Simulation summary

BeGe4Te5 (space group P3m1), (0001) surface
functional: r2SCAN+rVV10
remark: may be polar
surface formation energy: 0.46 J/m^2

GaCrO₃ (space group R3c), (0001) surface plane
functional: r2SCAN meta-GGA
remark: may be polar
surface formation energy: 1.63 J/m^2

CoNiB₂ (space group Amm2), (110) surface plane
functional: r2SCAN meta-GGA
surface formation energy: 1.93 J/m^2

NaGaSb₄ (space group Pnma), (103) surface plane
functional: r2SCAN+rVV10
surface formation energy: 0.57 J/m^2